Simulation summary

Task: estimate the PW91 result for Li2Au5 [C2/m].
Answer: N(E) within ~0.2 eV of E_F 0.279 states/eV per atom

Task: estimate the WC result for a (001)-oriented sodium orthothiostannate surface [#114] (10.5 Å film).
Answer: calculated direct gap E_g,dir 2.084 eV

Q: What does GGA-PBEsol give for CoNiO3 [R-3]?
A: The N(E) within ~0.4 eV of E_F is 0.534 states/eV per atom, the spin polarization ratio near the Fermi energy is 43.70 % and the largest atomic spin magnetic moment is 0.751 μ_B.

Task: estimate the GGA-PBE result for a (11-20)-oriented LiPt surface [#187] (8.3 Å film).
Answer: nearest-neighbor distance averaged over all atoms 2.607 Å, geometric slab thickness excluding atomic radii 7.634 Å and minimum nearest-neighbour distance 2.523 Å